Simulation summary

Formula	Symmetry	Method	Mean atomic volume [Å³ per atom]
I7Rb	Pc	r²SCAN+rVV10	45.0